1. zinc-blende BP [F-43m], interstitial Ni, charge +1, 1 unpaired electron, no free-carrier scattering: r2SCAN + T-matrix and Boltzmann transport (remark: this method missed its lab check on dopants that give free carriers; leaves out scattering by the defect's spin or reorientation; sensitive to a small gap between the defect's levels) threshold defect concentration (lowering the lattice thermal conductivity at 300 K by 10%) 1.5e+18 cm⁻³, threshold defect concentration (lowering the lattice thermal conductivity at 300 K by 50%) 3.7e+19 cm⁻³